amorphous In-Ga-Zn-O (In:Ga:Zn = 2:2:1), O atom (neighbours Ga at 1.95 Å (which has 5 O), Ga at 2.05 Å (5 O), In at 2.19 Å (5 O), In at 2.29 Å (6 O)), quenched sample no. 7, free of defects
functional: HSE06 ΔSCF on r2SCAN geometries
remark: not checked against measurements; a learned potential made the glass
O 1s chemical shift in binding energy, referenced to the average of all O sites in the defect-free film: -0.15 eV